Simulation summary

crystal & case & theory & remark & result \\
\hline
wurtzite AlN with Ca on 8.33% of the cation sites and Zr on 8.33% of the cation sites & stress-free, one quasi-random Al40Ca4Zr4N48 cell & HSE06 & this method missed its lab check & calculated bandgap energy (counting any defect levels) 3.53 eV \\
polar orthorhombic (Pca21) Hf0.5Zr0.5O2 with Ti on 6.25% of the cation sites & (111) film at 0% biaxial strain, one quasi-random Hf15Zr15Ti2O64 cell & LDA & not checked against measurements & calculated bandgap energy (counting any defect levels) 3.04 eV \\
ZrO2:(Al,Ta) in the polar Pca2₁ phase, on 3.12% and 3.12% of cation sites respectively & stress-free, one quasi-random Zr30AlTaO64 cell, uniform polarization reversal with the polar and spacer layers swapping roles & HSE06 on r2SCAN+rVV10 geometries & the band's highest image may be no saddle; another path to the same state is lower & calculated bandgap energy (at the transition state) 5.76 eV \\
Er-doped, O-deficient tetragonal Hf0.5Zr0.5O2 (P42/nmc) with Er on 18.8% of cation sites and compensating vacancies on 4.69% of O sites & stress-free, one quasi-random Hf13Zr13Er6O61 cell & r2SCAN & not checked against measurements; the tetragonal cell is distorted, and is tetragonal only on average; nearer to cubic than to tetragonal; 4f levels left out & calculated bandgap energy (counting any defect levels) 4.40 eV \\
monoclinic (P21/c) Hf0.5Zr0.5O2 with Si on 6.25% of the cation sites & clamped to the polar phase's (111) plane at +3% biaxial strain, in its own lowest orientation, one quasi-random Hf15Zr15Si2O64 cell & LDA & not checked against measurements & calculated bandgap energy (counting any defect levels) 3.73 eV \\
polar orthorhombic (Pca21) HfO2 with 50% Zr on the cation sites, the dopants filling adjacent cation planes in turn, normal to the b axis & stress-free, Hf16Zr16O64 cell, uniform polarization reversal with oxygen crossing the cation planes, through Pbcm & HSE06 on r2SCAN+rVV10 geometries & - & calculated bandgap energy (at the transition state) 5.62 eV \\
SrTiO3 perovskite & (110) film clamped to the lattice of SrNbO3, space group Cc & HSE06 on r2SCAN+rVV10 geometries & not checked against measurements & calculated bandgap energy 3.76 eV \\
Pca21-phase Hf0.5Zr0.5O2 doped with 6.25% Al and 3.12% Ge (cation-site basis) and containing 1.56% compensating O vacancies (O-site basis) & stress-free, one quasi-random Zr15Hf14Al2GeO63 cell, uniform polarization reversal through the tetragonal structure & HSE06 on r2SCAN+rVV10 geometries & the tetragonal structure is distorted & calculated bandgap energy (at the transition state) 5.03 eV \\